At the DFT (r2SCAN) level, trigonal YScTeO₆ [P-31c, trigonal] shows a strongest infrared line wavenumber of 418 cm⁻¹, an intensity of the strongest IR band of 1624 km/mol, a total IR intensity of 7798 km/mol and a highest polar LO phonon frequency of 745 cm⁻¹.
At the DFT (r2SCAN) level, KNdPdO3 [C2/m] (remark: 4f levels left out) shows an E_hull of 0.0 meV atom⁻¹ and a volumetric mass density of 5.99 g/cm3.
According to r2SCAN+rVV10, rhombohedral TlTbS₂ [R-3m, rhombohedral] has an rms atomic displacement of thallium per Cartesian direction at 298 K of 0.148 Å, an rms atomic displacement of terbium per Cartesian direction at 298 K of 0.088 Å and an rms atomic displacement of sulfur per Cartesian direction at 298 K of 0.094 Å.
According to r2SCAN with spin–orbit coupling, holes in tetragonal Ca₄In₂N [I4₁/amd, tetragonal] (remark: The undoped crystal's own electrons and holes change the coefficient by 10 μV/K or more up to 10²⁰ per cm³ at 300 K, up to 10²¹ at 600 K and up to 10²¹ at 900 K, and the second set's often at heavier doping and lower temperature too. Those values hang on the overlap, and on giving electrons and holes the same relaxation time. r2SCAN can close a real gap. HSE06 gives these bands no gap) has a thermopower at 300 K for a doping level of 1e+18 cm⁻³ of 12 μV K⁻¹, a thermopower at 300 K for a doping level of 1e+19 cm⁻³ of 12 μV K⁻¹, a thermopower at 300 K for a doping level of 1e+20 cm⁻³ of 13 μV K⁻¹ and a thermopower at 300 K for a doping level of 1e+21 cm⁻³ of 14 μV K⁻¹.